Formula; System; Functional; Result
ordered In0.5Ga0.5As; gallium recoil atom, CuAu-ordered zinc blende, PKA bonded to 4 As, 144-atom supercell, 0 K, recoil along [0.32 -1 -0.62], 23° from the nearest bond direction, impact parameter 1.0 Å to the As atom 2.3 Å ahead, single trajectory at E_PKA = 24.8 eV; r²SCAN molecular dynamics; "E_pot(t = 58.37 fs) − E_pot(perfect crystal) 10.32 eV; E_pot(t = 87.13 fs) − E_pot(perfect crystal) 14.04 eV; E_pot(t = 128.64 fs) − E_pot(perfect crystal) 16.28 eV; E_pot(t = 194.22 fs) − E_pot(perfect crystal) 19.95 eV; E_pot(t = 296.24 fs) − E_pot(perfect crystal) 17.31 eV; E_pot(t = 436.59 fs) − E_pot(perfect crystal) 15.78 eV"
WSe2; tungsten recoil atom, 2H polytype, 6-fold Se-coordinated, 150-atom supercell at 0 K, r2SCAN+rVV10 lattice constants, recoil along [-0.32 1 -0.68 -0.47], 16° from the nearest bond direction, impact parameter 0.7 Å to the Se atom 2.4 Å ahead, single trajectory at a 29.7 eV recoil; r²SCAN molecular dynamics; "E_pot(t = 94.43 fs) − E_pot(perfect crystal) 20.15 eV; E_pot(t = 142.3 fs) − E_pot(perfect crystal) 20.46 eV; E_pot(t = 209.8 fs) − E_pot(perfect crystal) 21.93 eV; E_pot(t = 318.81 fs) − E_pot(perfect crystal) 19.82 eV; E_pot(t = 469.8 fs) − E_pot(perfect crystal) 18.38 eV; E_pot(t = 709.74 fs) − E_pot(perfect crystal) 17.35 eV"